{"compound": "IrRuZrHf", "space_group": "F-43m", "method": "DFT (r2SCAN)", "mean Bader charge (Hf) [e]": 1.65, "mean Bader charge (Zr) [e]": 1.66, "mean Bader charge (Ru) [e]": -1.28, "mean Bader charge (Ir) [e]": -2.04}
{"compound": "SnPO4F", "space_group": "Pnma", "method": "DFT (r2SCAN)", "mean Bader charge (Sn) [e]": 2.81, "mean Bader charge (P) [e]": 3.92, "mean Bader charge (O) [e]": -1.49, "mean Bader charge (F) [e]": -0.76}
{"compound": "Pd20Ce3Ge6", "space_group": "Fm-3m", "method": "DFT (r2SCAN)", "mean Bader charge (Ce) [e]": 1.64, "mean Bader charge (Pd) [e]": -0.37, "mean Bader charge (Ge) [e]": 0.40}
{"compound": "PuBr2", "space_group": "P-3m1", "method": "r²SCAN+rVV10", "mean Bader charge (Pu) [e]": 1.42, "mean Bader charge (Br) [e]": -0.71}